Calculated properties

We ran r2SCAN-L on Nb4Se7S (P3m1) (remark: doubtful: it includes the strain energy of another functional's geometry) and found that its mixing energy relative to NbSe2 and NbS2 in the P-3m1 structure is 0.106 meV/atom.